{"formula": "magnesium thallium arsenide (Mg2Tl3As3)", "sg": "P4mm", "xc": "LDA", "remark": "doubtful", "density of electronic states g(E) within roughly 0.2 eV on either side of the Fermi level [states/eV per atom]": 0.366}